Crystal	Case	Theory	Remark	Energy of the initial state with respect to a lone neutral passivated site and a free NH3 molecule [eV]	Energy of the final state with respect to the neutral passivated site alone and a free NH3 molecule [eV]
N3≡Si• dangling bond near the Si3N4/Al0.25Ga0.75N polar-face interfaces	5.1 Å into the amorphous Si3N4 from interface 2, the N face, (000-1), of Al0.25Ga0.75N against Si3N4, total charge 0, reaction: among the atoms of Si-H + NH3, a step that breaks Si-H, Si-H and N-H and forms Si-H, Si-H and H-N	HISS	one path at one site in one model; not checked against measurements	0.70	0.71